Simulation summary

r2SCAN + SOC run on Al₂SbP (No. 115), p-type conduction (remark: The undoped crystal's own electrons and holes change the coefficient by 10 μV/K or more up to 10¹⁸ per cm³ at 900 K, and the second set's often at heavier doping and lower temperature too. Those values hang on the gap, and on giving electrons and holes the same relaxation time. r2SCAN usually makes a gap too narrow. HSE06 gives these bands a gap of 1.05 eV) finished: Seebeck coefficient at 600 K (doping 1e+18 per cm³) = 524 μV/K, Seebeck coefficient at 600 K (doping 1e+19 per cm³) = 336 μV/K, Seebeck coefficient at 600 K (doping 1e+20 per cm³) = 190 μV/K, Seebeck coefficient at 600 K (doping 1e+21 per cm³) = 103 μV/K
r2SCAN run on Mg₃CrN₄ (No. 31) finished: strongest Raman line = 875 cm-1, strongest Raman line percent of area = 36, strongest Raman line efficiency = 460 ×10⁻⁹ per cm per sr, total Raman efficiency = 1300 ×10⁻⁹ per cm per sr, mean electronic permittivity = 5.43
r2SCAN run on Sm₃NiGaS₇ (No. 173), at 600 K finished: lattice thermal conductivity (a) = 0.78 W/(m K), lattice thermal conductivity (b) = 0.78 W/(m K), lattice thermal conductivity (c) = 1.3 W/(m K)
r2SCAN + SOC run on AgP₃Se₆ (No. 5) (remark: The undoped crystal's own electrons and holes change the coefficient by 10 μV/K or more up to 10¹⁸ per cm³ at 900 K, and the second set's often at heavier doping and lower temperature too. Those values hang on the gap, and on giving electrons and holes the same relaxation time. r2SCAN usually makes a gap too narrow. HSE06 gives these bands a gap of 1.38 eV) finished: undoped carriers of each sign (600 K) = 3.6e+15 per cm³, undoped carriers of each sign (900 K) = 2.3e+17 per cm³